{"compound": "Bi2AsSb3Se4Te5", "system": "sheet, uniaxial strain εxx = -1.2%, x ∥ shortest lattice vector", "method": "DFT (LDA)", "E(ε) − E(0) [meV per atom]": 0.913, "2D uniaxial stress σ (positive in tension) [N/m]": -0.847}